DFT results

PBEsol run on rhombohedral ordered BeS0.2Se0.8 [R3m, rhombohedral] finished: V/N = 16.3 Å³/atom
PBEsol run on tetragonal Ca2OTe [P4/nmm, tetragonal] finished: C33 = 104.3 GPa, C44 = 19.88 GPa, ν (Hill average) = 0.342
r2SCAN run on L10 NiFe [P4/mmm], -3% uniaxial strain along [100] finished: lowest Γ-point phonon frequency excluding acoustic modes (imaginary reported as negative) = 211.9 1/cm
HSE06 run on tetragonal CsClF [I4/mmm, tetragonal] finished: V/N = 29.5 Å³/atom
PET-OMAD-S (machine-learned potential) run on rhombohedral WNbTa2S6 [R3, rhombohedral] finished: lowest Γ-point phonon frequency excluding acoustic modes (imaginary reported as negative) = 107.1 1/cm
PBEsol run on orthorhombic HfSi2GeO8 [Cmmm, orthorhombic] finished: B_0 = 253 GPa
PBEsol+DMFT run on TiSiC2 [P-4m2] finished: maximum long-time d-shell magnetic moment in the paramagnetic phase = 0.047 Bohr magnetons, instantaneous d-shell moment (maximum over sites) = 1.441 Bohr magnetons
r²SCAN+SOC run on tetragonal AgPtCd2 [P4/mmm, tetragonal], using the Mg2PtAg cell parameters finished: calculated band-gap energy = 0.00 eV
r²SCAN+D3(BJ) run on monoclinic Bi4SOSe2Cl4 [Cm, monoclinic], +4.5% [001] uniaxial strain finished: distance from Bi to its farthest first-shell neighbor = 3.222 angstrom, average lateral strain = -1.069 %
HISS run on tetragonal NiRhCa2Ge2 [P-4m2, tetragonal] finished: V/N = 19.8 Å³/atom
r2SCAN run on monoclinic ordered Sn0.1Si0.7Ge0.2 [Cm, monoclinic] finished: calculated band-gap energy = 0.45 eV
LAK run on β-ZrSi [Cmcm, orthorhombic] finished: DOS within ~0.2 eV of E_F = 0.262 states/eV per atom, avg. Fermi velocity v_F = 5.161 10⁵ m/s
optPBE-vdW run on monoclinic In2BNP2 [Cm, monoclinic], -0.75% [001] uniaxial strain finished: DOS within ~0.2 eV of E_F = 0.043 states/eV per atom, E_strain = 0.331 meV per atom, longitudinal stress in uniaxial tension (+) or compression (−) = -0.798 GPa
r2SCAN run on In3AlN3As [Cm], on the lattice of In3AlN3P finished: lowest Γ-point phonon frequency excluding acoustic modes (imaginary reported as negative) = 92.86 1/cm
LDA run on LiNbTe2 [P63/mmc] finished: formation energy per atom = -0.69 eV atom⁻¹
r2SCAN run on hexagonal Pd2La2GeAs [P-6m2, hexagonal] finished: room-temperature resistivity = 65.2 μΩ-cm